Calculated properties

## HfZr3O8 (Pmmm, #47)
GGA-PBEsol results
E_f: -3.48 eV/atom

## Fe4N (P-43m)
GGA-PBEsol results
E_f: 0.20 eV/atom
experimental value: formation enthalpy = -11.1 kJ/mol (cubic, 298 K)

## ZrHfSi2 (Pmmm, #47)
GGA-PBE results
remark: doubtful: it includes the strain energy of another functional's geometry
E_f: -0.50 eV/atom

## magnesium hafnate (P4mm, #99)
MACE-MPA-0+D3(BJ) (machine-learned potential) results
E_f: -3.06 eV/atom

## NaBiHf2O6 (P4mm, #99)
MACE-MPA-0+D3(BJ) (machine-learned potential) results
E_f: -2.86 eV/atom

## Cr2SeTe (P3m1, #156)
MACE-MPA-0 (machine-learned potential) results
remark: not the ground state
E_f: -0.15 eV/atom

## Hf2ZrGeO8 (Cm)
SevenNet-0 (machine-learned potential) results
E_f: -2.99 eV/atom

## NbRuCo2 (P4/mmm)
LDA results
remark: doubtful: it includes the strain energy of another functional's geometry
E_f: -0.18 eV/atom

## Ti2HfCN2 (P3m1)
SevenNet-l3i5 (machine-learned potential) results
E_f: -1.50 eV/atom

## ScLuY2O6 (I-42m)
SCAN results
remark: doubtful: it includes the strain energy of another functional's geometry
E_f: -3.23 eV/atom

## hexagonal lanthanum sesquioxide
GGA-PBE results
E_f: -3.40 eV/atom
experimental value: formation enthalpy = -1794.1 kJ/mol (298 K)

## SiGe (P63/mmc, #194)
LDA results
remark: doubtful: it includes the strain energy of another functional's geometry
E_f: 0.29 eV/atom

## MgSb2O5 (Cmcm, #63)
PW91 results
E_f: -1.47 eV/atom

## Ge2SSe (Pmn21, #31)
LDA results
E_f: -0.30 eV/atom

## Sr3ZrSn2O9 (P-3m1, #164)
GGA-PBEsol results
remark: doubtful: it includes the strain energy of another functional's geometry
E_f: -2.69 eV/atom

## AuAg2In (P-6m2, #187)
GGA-PBEsol results
E_f: 0.01 eV/atom